Relaxed structures from a DFT study of Cu on Zn's site next to Na on Zn's site in ZnO (P63mc)

They can include metastable forms, forms that only their symmetry keeps from distorting, and reference structures, such as a clean host or a free molecule. Many lattices were held, and may come from another functional. Learned potentials proposed many of the starting structures, and made any amorphous part.

A supercell with the defect (1 Cu, 1 Na, 36 O and 34 Zn atoms, net moment 2 μB), relaxed in r2SCAN:
72
Lattice="1.6177 -8.4059 -5.2115 -1.6177 8.4059 -5.2115 9.7063 0 -5.2115" pbc="T T T"
O 8.107 -0.942 -13.674
Zn 9.714 -1.866 -13.019
Zn 8.093 0.921 -13.033
O 8.231 -4.766 -11.14
O 6.458 -1.701 -11.132
O 8.107 0.951 -11.062
O 8.102 6.534 -11.065
O 9.706 -1.882 -11.045
O 4.818 0.969 -11.049
O 6.483 3.724 -11.043
Zn 6.475 1.852 -10.452
Zn 4.859 4.68 -10.512
Na 6.437 -3.761 -10.435
Zn 9.703 -3.762 -10.442
Zn 1.615 -0.937 -10.417
Zn 4.861 -0.911 -10.433
Zn 8.077 -0.932 -10.445
Zn 3.221 1.89 -10.408
Zn 8.074 4.674 -10.427
O 3.229 -3.735 -8.45
O 9.732 -3.744 -8.454
O 8.092 -0.926 -8.457
O 0.01 1.868 -8.451
O 6.466 1.858 -8.476
O 4.824 4.66 -8.506
O 8.099 4.682 -8.457
O 8.094 -6.55 -8.449
O 1.63 -0.918 -8.438
O 4.838 -0.903 -8.444
O 3.234 1.927 -8.41
O 1.671 4.654 -8.413
O 6.466 -3.734 -8.248
Zn 6.471 -7.465 -7.815
Zn 1.611 -4.669 -7.802
Zn 4.849 -4.675 -7.808
Zn 8.095 -4.673 -7.826
Zn 3.242 -1.871 -7.817
Zn 6.469 -1.858 -7.827
Zn 9.691 -1.876 -7.831
Zn 1.612 0.94 -7.8
Zn 4.866 0.95 -7.81
Zn 8.082 0.94 -7.823
Zn 0.008 3.726 -7.814
Zn 6.475 3.733 -7.845
Cu 3.276 3.762 -7.79
Zn 1.631 6.547 -7.794
Zn 4.852 6.55 -7.838
O 2.999 3.595 -5.962
O 8.113 0.909 -5.85
O 3.243 -7.476 -5.824
O 1.662 -4.667 -5.827
O 4.836 -4.672 -5.82
O 3.239 -1.873 -5.835
O 6.469 -1.836 -5.831
O 1.589 0.885 -5.833
O 4.845 0.946 -5.84
O -0.036 3.729 -5.847
O 1.617 6.532 -5.824
Zn 1.612 -6.536 -5.221
Zn 3.253 -3.727 -5.197
Zn 1.608 -0.967 -5.199
Zn 4.852 -0.92 -5.218
Zn 8.104 -0.943 -5.222
Zn 3.2 1.819 -5.205
Zn 0.003 1.87 -5.204
Zn 6.493 1.862 -5.222
Zn 1.564 4.665 -5.206
O 1.628 -0.955 -3.218
O 4.835 -0.925 -3.248
O 0.007 1.869 -3.224
O 3.222 1.861 -3.238
Zn 1.614 0.922 -2.593

A supercell with the defect (1 Cu, 1 Na, 36 O and 34 Zn atoms, net moment 2 μB), relaxed in HSE06:
72
Lattice="1.6177 -8.4059 -5.2115 -1.6177 8.4059 -5.2115 9.7063 0 -5.2115" pbc="T T T"
O 8.113 -0.94 -13.675
Zn 9.716 -1.867 -13.02
Zn 8.083 0.92 -13.032
O 8.229 -4.764 -11.132
O 6.458 -1.696 -11.127
O 8.102 0.952 -11.061
O 8.105 6.533 -11.062
O 9.708 -1.88 -11.046
O 4.814 0.971 -11.046
O 6.484 3.728 -11.039
Zn 6.471 1.856 -10.451
Zn 4.866 4.684 -10.5
Na 6.44 -3.754 -10.441
Zn 9.703 -3.76 -10.441
Zn 1.618 -0.94 -10.419
Zn 4.863 -0.909 -10.427
Zn 8.078 -0.931 -10.441
Zn 3.215 1.889 -10.431
Zn 8.078 4.674 -10.426
O 3.239 -3.738 -8.457
O 9.736 -3.744 -8.451
O 8.095 -0.927 -8.453
O 0.001 1.861 -8.456
O 6.461 1.862 -8.475
O 4.822 4.66 -8.484
O 8.109 4.683 -8.457
O 8.087 -6.548 -8.444
O 1.635 -0.92 -8.44
O 4.835 -0.894 -8.438
O 3.208 1.957 -8.405
O 1.691 4.618 -8.405
O 6.467 -3.729 -8.254
Zn 6.467 -7.464 -7.816
Zn 1.618 -4.67 -7.805
Zn 4.858 -4.671 -7.804
Zn 8.091 -4.668 -7.824
Zn 3.245 -1.873 -7.817
Zn 6.469 -1.856 -7.824
Zn 9.695 -1.878 -7.828
Zn 1.587 0.93 -7.794
Zn 8.079 0.938 -7.824
Zn 4.871 0.955 -7.805
Zn -0.01 3.707 -7.808
Zn 6.492 3.733 -7.837
Cu 3.267 3.754 -7.815
Zn 1.642 6.552 -7.791
Zn 4.859 6.563 -7.832
O 3.007 3.599 -6.002
O 8.106 0.91 -5.851
O 3.239 -7.478 -5.828
O 1.663 -4.668 -5.826
O 4.843 -4.669 -5.814
O 3.24 -1.875 -5.831
O 6.471 -1.836 -5.825
O 1.586 0.886 -5.831
O 4.839 0.949 -5.84
O -0.033 3.724 -5.845
O 1.622 6.528 -5.827
Zn 1.607 -6.539 -5.227
Zn 3.253 -3.731 -5.217
Zn 1.608 -0.968 -5.2
Zn 4.855 -0.92 -5.22
Zn 8.107 -0.941 -5.223
Zn 3.197 1.815 -5.209
Zn -0.006 1.866 -5.2
Zn 6.491 1.864 -5.218
Zn 1.561 4.665 -5.211
O 1.637 -0.964 -3.219
O 4.838 -0.925 -3.25
O 0.006 1.867 -3.222
O 3.219 1.868 -3.243
Zn 1.613 0.918 -2.6

A supercell with the defect (1 Cu, 1 Na, 36 O and 34 Zn atoms, net moment 2 μB), relaxed in PBEsol:
72
Lattice="1.6177 -8.4059 -5.2115 -1.6177 8.4059 -5.2115 9.7063 0 -5.2115" pbc="T T T"
O 8.106 -0.938 -13.673
Zn 9.71 -1.868 -13.018
Zn 8.096 0.927 -13.032
O 8.242 -4.773 -11.143
O 6.46 -1.686 -11.136
O 4.82 0.973 -11.05
O 8.109 0.957 -11.062
O 8.102 6.534 -11.064
O 9.702 -1.885 -11.044
O 6.481 3.725 -11.039
Zn 4.856 4.68 -10.503
Na 6.435 -3.76 -10.446
Zn 9.709 -3.765 -10.441
Zn 1.616 -0.936 -10.418
Zn 4.86 -0.906 -10.434
Zn 8.079 -0.925 -10.444
Zn 3.223 1.892 -10.399
Zn 6.475 1.853 -10.449
Zn 8.074 4.675 -10.426
O 8.096 -6.548 -8.45
O 3.226 -3.736 -8.45
O 9.729 -3.745 -8.453
O 8.091 -0.928 -8.457
O 6.466 1.855 -8.474
O 4.825 4.667 -8.504
O 8.092 4.681 -8.456
O 1.625 -0.923 -8.44
O 4.842 -0.911 -8.446
O 0.014 1.871 -8.449
O 3.239 1.904 -8.411
O 1.658 4.673 -8.427
O 6.466 -3.735 -8.246
Zn 6.473 -7.463 -7.815
Zn 1.608 -4.668 -7.803
Zn 4.848 -4.676 -7.81
Zn 8.094 -4.672 -7.821
Zn 3.241 -1.871 -7.821
Zn 6.47 -1.861 -7.823
Zn 9.693 -1.877 -7.83
Zn 1.618 0.938 -7.801
Zn 4.865 0.944 -7.808
Zn 8.084 0.938 -7.824
Zn 0.017 3.734 -7.818
Zn 6.466 3.73 -7.844
Cu 3.27 3.757 -7.792
Zn 1.63 6.549 -7.795
Zn 4.849 6.553 -7.839
O 2.991 3.583 -5.95
O 8.117 0.908 -5.851
O 3.245 -7.475 -5.824
O 1.664 -4.669 -5.83
O 4.837 -4.673 -5.823
O 3.237 -1.87 -5.841
O 6.47 -1.836 -5.829
O 1.585 0.879 -5.834
O 4.847 0.943 -5.836
O -0.038 3.732 -5.85
O 1.619 6.532 -5.823
Zn 1.616 -6.536 -5.219
Zn 3.255 -3.725 -5.197
Zn 1.608 -0.971 -5.198
Zn 4.849 -0.924 -5.217
Zn 8.104 -0.943 -5.22
Zn 3.198 1.815 -5.205
Zn 0.007 1.874 -5.208
Zn 6.495 1.857 -5.223
Zn 1.568 4.661 -5.209
O 1.624 -0.949 -3.218
O 4.835 -0.921 -3.248
O 0.006 1.871 -3.227
O 3.223 1.86 -3.236
Zn 1.614 0.926 -2.592

A supercell with the defect (1 Cu, 1 Na, 36 O and 34 Zn atoms, net moment 2 μB), relaxed in RPBE:
72
Lattice="1.6177 -8.4059 -5.2115 -1.6177 8.4059 -5.2115 9.7063 0 -5.2115" pbc="T T T"
O 8.105 -0.941 -13.673
Zn 9.713 -1.864 -13.018
Zn 8.099 0.925 -13.032
O 8.209 -4.758 -11.137
O 6.459 -1.722 -11.129
O 8.111 0.949 -11.06
O 6.483 3.721 -11.05
O 8.103 6.535 -11.064
O 9.702 -1.886 -11.043
O 4.819 0.966 -11.046
Zn 6.477 1.849 -10.454
Zn 4.856 4.681 -10.526
Na 6.42 -3.769 -10.441
Zn 9.693 -3.765 -10.442
Zn 1.616 -0.936 -10.415
Zn 4.864 -0.915 -10.433
Zn 8.075 -0.936 -10.447
Zn 3.224 1.892 -10.397
Zn 8.07 4.675 -10.427
O 8.097 -6.55 -8.45
O 9.733 -3.744 -8.454
O 8.093 -0.924 -8.46
O 6.467 1.861 -8.478
O 4.829 4.67 -8.524
O 8.09 4.682 -8.455
O 3.224 -3.736 -8.445
O 1.628 -0.92 -8.436
O 4.84 -0.908 -8.446
O 0.015 1.871 -8.447
O 3.242 1.913 -8.408
O 1.666 4.67 -8.419
O 6.466 -3.735 -8.271
Zn 6.476 -7.466 -7.812
Zn 1.603 -4.666 -7.796
Zn 4.848 -4.677 -7.819
Zn 8.096 -4.671 -7.835
Zn 3.242 -1.871 -7.817
Zn 6.47 -1.86 -7.838
Zn 9.691 -1.877 -7.831
Zn 1.622 0.943 -7.799
Zn 4.868 0.948 -7.811
Zn 8.083 0.942 -7.825
Zn 0.021 3.734 -7.818
Zn 6.459 3.737 -7.846
Cu 3.288 3.768 -7.781
Zn 1.633 6.549 -7.792
Zn 4.852 6.543 -7.839
O 8.113 0.913 -5.85
O 3.002 3.591 -5.937
O 3.244 -7.473 -5.819
O 1.658 -4.663 -5.821
O 4.834 -4.674 -5.83
O 3.238 -1.87 -5.836
O 6.471 -1.833 -5.84
O 1.587 0.878 -5.83
O 4.847 0.944 -5.838
O -0.039 3.731 -5.848
O 1.619 6.532 -5.819
Zn 1.613 -6.534 -5.218
Zn 3.255 -3.725 -5.192
Zn 1.607 -0.974 -5.193
Zn 4.852 -0.923 -5.219
Zn 8.103 -0.942 -5.223
Zn 3.202 1.813 -5.201
Zn 0.009 1.874 -5.205
Zn 6.49 1.863 -5.224
Zn 1.566 4.664 -5.203
O 1.627 -0.95 -3.213
O 4.839 -0.923 -3.248
O 0.008 1.873 -3.223
O 3.226 1.857 -3.232
Zn 1.614 0.925 -2.588
